Calculated properties

1. monoclinic ordered Mg$_{0.8}$Cd$_{0.2}$Se [Cm], neutral Cd antisite on the Mg site (site 3 of 4), 30-atom supercell, elemental reference states: r2SCAN defect formation energy 1.44 eV
2. YPtGa3 [I-4m2], neutral Pt vacancy, 25-atom cell, from the pure elements: LDA (remark: doubtful: it includes the strain energy of another functional's geometry) defect formation energy 2.03 eV
3. orthorhombic HfZrTi$_{2}$Si$_{8}$ [C222], neutral Si monovacancy (next to 2 Hf, 9 Si and 3 Ti), 36-atom supercell, elemental reference states: PBEsol defect formation energy 2.61 eV
4. monoclinic TaNbO$_{5}$ [Cm], neutral O monovacancy (site 2 of 4), 28-atom supercell, elemental reference states: PBE (remark: doubtful) defect formation energy 5.89 eV
5. InGa3TeSe3 [P3m1], neutral Ga-on-In antisite, under -0.75% of biaxial strain in the (0001) plane (on the ordered crystal's own axes), 32-atom cell, from the pure elements: PET-OMat-S+D3(BJ) (machine-learned potential) defect formation energy -0.21 eV
6. rhombohedral ordered Sn$_{0.2}$Si$_{0.8}$C [R3m], neutral Sn antisite on the Si site (site 4 of 4), 40-atom supercell, elemental reference states: MACE-MPA-0 (machine-learned potential) defect formation energy 2.58 eV
7. orthorhombic ordered Zr$_{0.5}$Ti$_{0.5}$Si [Pmc2$_{1}$], neutral Zr monovacancy, 32-atom supercell, elemental reference states: PBE (remark: doubtful: it includes the strain energy of another functional's geometry) defect formation energy 3.43 eV
8. monoclinic Ga$_{2}$Al$_{2}$SiO$_{8}$ [C2/m], neutral O monovacancy (next to 1 Al and 3 Ga), 39-atom supercell, elemental reference states: MACE-MPA-0 (machine-learned potential) defect formation energy 6.46 eV
9. rhombohedral ordered SnS$_{0.5}$Se$_{0.5}$ [R$\bar{3}$m], neutral Sn monovacancy, 28-atom supercell, elemental reference states: r2SCAN (remark: doubtful: it includes the strain energy of another functional's geometry) defect formation energy 0.28 eV
10. hexagonal NbMoS$_{2}$Se$_{2}$ [P$\bar{6}$m2], neutral S monovacancy, 24-atom supercell, elemental reference states: MACE-MPA-0 (machine-learned potential) (remark: doubtful: it includes the strain energy of another functional's geometry) defect formation energy 2.45 eV
11. WMoS4 [P-6m2], neutral Mo-on-S antisite (next to 3 Mo), 24-atom cell, from the pure elements: PET-OMat-S (machine-learned potential) (remark: doubtful: it includes the strain energy of another functional's geometry) defect formation energy 4.79 eV
12. Ge2Si5C [Pmm2], neutral C vacancy, 32-atom cell, from the pure elements: PBE+D3(BJ) (remark: doubtful: it includes the strain energy of another functional's geometry) defect formation energy 0.77 eV
13. Cu2CdSiSe4 [I-4], neutral Se interstitial, 32-atom cell, from the pure elements: PET-OMAD-S (machine-learned potential) defect formation energy 1.82 eV
14. TiP-type zirconium monoarsenide [P6$_{3}$/mmc], neutral B interstitial defect, supercell size: 32 atoms, chemical potential limit: As-rich: PBEsol defect formation energy 2.03 eV
15. tetragonal Hf$_{4}$N$_{3}$ [I4/mmm], neutral N monovacancy (site 2 of 2), supercell size: 35 atoms, chemical potential limit: Hf-rich: PBEsol defect formation energy 0.19 eV
16. hexagonal NbMoS$_{4}$ [P$\bar{6}$m2], neutral Nb monovacancy, 24-atom supercell, elemental reference states: PBE (remark: doubtful: it includes the strain energy of another functional's geometry) defect formation energy 5.30 eV